Computed values

At the r2SCAN+rVV10 level, BaAu₃In₃(120) surface (Pmmn, No. 59) shows a γ_surf of 0.90 J/m2.
At the r2SCAN level, LiBiSi₂O₆ (C2/c, No. 15) shows a V/N of 11.7 Å3/atom.
According to r2SCAN, Co₆AlGe (Fm3̄m, No. 225) has a maximum local magnetic moment of 1.66 μ_B, a μ_0M_s of 1.19 T, an abs(P(E_F)) of 49 % and an energy of the lowest non-ferromagnetic order relative to the ferromagnetic state of 62 meV per magnetic atom.
According to r2SCAN+rVV10, Cd11Zn4ZrTe16 (I-42m) has a heat of formation of -0.48 eV per atom.
At the r2SCAN, averaged at 300 K, over all directions level, Sr₃CdS₄ (P4̄3m, No. 215) shows a mean hole effective mass m_h* of 10.44 mₑ.
At the r2SCAN level, the point defect Heᵢ in Ni₁₃Pd₂ (P1̄, No. 2) shows a binding energy for single-He insertion of -3.13 eV, a partial atomic volume of a single added He atom of 8.2 Å³ and a He-induced change in net cell magnetic moment (one atom added) of -0.02 μ_B.
According to r2SCAN+rVV10, carbon monoxide(011) surface (Pnma, No. 62) has a γ_surf of 0.05 J/m2.
At the r2SCAN+rVV10 level, tetragonal LaC2 (I4/mmm) shows a heat of formation of -0.33 eV per atom. Experiment gives it a formation enthalpy of -17 kcal/mol, or -0.246 eV/atom (298 K).
According to r2SCAN, against HSE06's band edges, the point defect Ti_Al in rhombohedral perovskite BiAlO₃ has a donor level below the CBM of 0.93 eV and an ionization energy of the deepest defect level, measured from the nearer band edge of 0.93 eV.
According to r2SCAN, Sc₄In₂O₉ (P3̄c1, No. 165) has a shear modulus of elasticity of 79 GPa and an elastic modulus of 208 GPa.
According to r2SCAN with the RPA's correction, the neutral point defect V_O in ZrGe₂O₆ (P3̄1m, No. 162) has a formation energy of a neutral O vacancy including the random phase approximation correction of 5.33 eV.
According to r2SCANh, normal spinel cobalt gallate has a heat of formation of -1.95 eV per atom.